{"compound": "hexagonal scandium cobalt telluride (Sc6CoTe2)", "space_group": "P-62m, No. 189", "method": "LDA", "electronic density of states near the Fermi level (within about 0.2 eV) [states/eV per atom]": 1.208}
{"compound": "rhombohedral cadmium gold aluminum oxide (CdAuAlO4)", "space_group": "R3m, No. 160", "method": "WC", "electronic density of states near the Fermi level (within about 0.2 eV) [states/eV per atom]": 0.274}
{"compound": "tetragonal strontium calcium ruthenium oxide (SrCaRu2O6)", "space_group": "I-42m, No. 121", "method": "r²SCAN", "electronic density of states near the Fermi level (within about 0.2 eV) [states/eV per atom]": 0.293, "spin polarization near the Fermi level [%]": -92.82, "maximum local spin moment [μ_B]": 1.457}
{"compound": "tetragonal CaAl2 intermetallic", "space_group": "I4/mmm, No. 139", "method": "GGA-PBE", "electronic density of states near the Fermi level (within about 0.2 eV) [states/eV per atom]": 0.438}
{"compound": "orthorhombic distrontium cuprate", "space_group": "Immm, No. 71", "method": "GGA-PBE", "electronic density of states near the Fermi level (within about 0.2 eV) [states/eV per atom]": 0.123}
{"compound": "monoclinic Pd4AuAgSn4 intermetallic", "space_group": "Pm, No. 6", "method": "r²SCAN", "electronic density of states near the Fermi level (within about 0.2 eV) [states/eV per atom]": 0.305}
{"compound": "trigonal ZrReS3Te", "space_group": "P3m1, No. 156", "system": "under biaxial strain of +2.4% in the (0001) plane", "method": "optB88-vdW", "electronic density of states near the Fermi level (within about 0.2 eV) [states/eV per atom]": 0.734}
{"compound": "MoSi3C4", "space_group": "P3m1", "system": "+2.25% shear strain between [11-20] and [1-100]", "method": "r²SCAN", "electronic density of states near the Fermi level (within about 0.2 eV) [states/eV per atom]": 0.232, "strain energy per atom [meV per atom]": 2.118, "shear stress [GPa]": 2.924}
{"compound": "monoclinic gold tin antimonide (Au3SnSb)", "space_group": "P2/m, No. 10", "method": "LDA", "electronic density of states near the Fermi level (within about 0.2 eV) [states/eV per atom]": 0.336}
{"compound": "SrGa2Sn2", "space_group": "Imm2", "method": "r²SCAN", "electronic density of states near the Fermi level (within about 0.2 eV) [states/eV per atom]": 0.354}
{"compound": "tetragonal Co3Pt2Ni3 intermetallic", "space_group": "P-4m2, No. 115", "system": "under biaxial strain of +1% in the (001) plane", "method": "GGA-PBEsol", "electronic density of states near the Fermi level (within about 0.2 eV) [states/eV per atom]": 1.247, "spin polarization near the Fermi level [%]": -65.17, "maximum local spin moment [μ_B]": 1.782, "strain energy per atom [meV per atom]": 2.000, "mean biaxial stress (tension positive) [GPa]": 2.912}
{"compound": "fcc copper", "method": "GGA-PBE", "electronic density of states near the Fermi level (within about 0.2 eV) [states/eV per atom]": 0.307, "Fermi-surface average of vF [10⁵ m/s]": 10.76}
{"compound": "cubic ScPtCu4 intermetallic", "space_group": "F-43m, No. 216", "system": "using the LuPtCu4 cell parameters", "method": "LDA", "electronic density of states near the Fermi level (within about 0.2 eV) [states/eV per atom]": 0.685}
{"compound": "Mn3GaN", "space_group": "Pm-3m", "system": "+1.5% biaxial strain in the (001) plane", "method": "GGA-PBEsol", "electronic density of states near the Fermi level (within about 0.2 eV) [states/eV per atom]": 0.749, "spin polarization near the Fermi level [%]": -29.27, "maximum local spin moment [μ_B]": 1.020, "experiment": "unstrained Mn3GaN (cubic, Pm-3m): ordered moment = 2.34 μB (for Mn, 4.2 K)"}
{"compound": "monoclinic Ti2V2Si3Ge", "space_group": "Pm, No. 6", "system": "-2.4% uniaxial strain parallel to [100]", "method": "rSCAN", "electronic density of states near the Fermi level (within about 0.2 eV) [states/eV per atom]": 0.644}
{"compound": "orthorhombic zirconium cobalt hydride", "space_group": "Cmcm, No. 63", "system": "under biaxial strain of +3% in the (001) plane, other dimensions fixed", "method": "GGA-PBE", "electronic density of states near the Fermi level (within about 0.2 eV) [states/eV per atom]": 0.366, "spin polarization near the Fermi level [%]": 6.17, "maximum local spin moment [μ_B]": 0.706, "strain energy per atom [meV per atom]": 13.81, "mean biaxial stress (tension positive) [GPa]": 9.275}
{"compound": "tetragonal hafnium titanium nitride (HfTi2N3)", "space_group": "I4/mmm, No. 139", "system": "under biaxial strain of +1.2% in the (100) plane", "method": "GGA-PBE", "electronic density of states near the Fermi level (within about 0.2 eV) [states/eV per atom]": 0.385, "strain energy per atom [meV per atom]": 4.665, "mean biaxial stress (tension positive) [GPa]": 5.994}
{"compound": "orthorhombic FePtPdNi intermetallic", "space_group": "Pmmm, No. 47", "method": "LDA (VWN)", "electronic density of states near the Fermi level (within about 0.2 eV) [states/eV per atom]": 0.937, "Fermi-surface average of vF [10⁵ m/s]": 2.824, "spin polarization near the Fermi level [%]": -58.03, "maximum local spin moment [μ_B]": 3.137}
{"compound": "hexagonal molybdenum rhenium selenide (MoReSe4)", "space_group": "P-6m2, No. 187", "method": "GGA-PBE", "electronic density of states near the Fermi level (within about 0.2 eV) [states/eV per atom]": 0.548}
{"compound": "monoclinic La2PtAuAl6 intermetallic", "space_group": "Cm, No. 8", "system": "at 4 gigapascals", "method": "r²SCAN", "remark": "doubtful", "electronic density of states near the Fermi level (within about 0.2 eV) [states/eV per atom]": 0.339}
{"compound": "orthorhombic La3Sc intermetallic", "space_group": "Imm2, No. 44", "method": "BLYP", "remark": "doubtful: the average over energy may be far from the value at the Fermi level itself, and can even change the other way", "electronic density of states near the Fermi level (within about 0.2 eV) [states/eV per atom]": 1.889}
{"compound": "cubic yttrium silver boride (YAg3B)", "space_group": "Pm-3m, No. 221", "method": "r²SCAN", "electronic density of states near the Fermi level (within about 0.2 eV) [states/eV per atom]": 0.374}
{"compound": "trigonal hafnium titanium selenide (Hf2TiSe6)", "space_group": "P-3m1, No. 164", "method": "PBE+D3(BJ)", "remark": "doubtful", "electronic density of states near the Fermi level (within about 0.2 eV) [states/eV per atom]": 0.152}
{"compound": "monoclinic PtCu3Sn4 intermetallic", "space_group": "P2/m, No. 10", "system": "under biaxial strain of +1% in the (010) plane", "method": "vdW-DF-cx", "electronic density of states near the Fermi level (within about 0.2 eV) [states/eV per atom]": 0.368}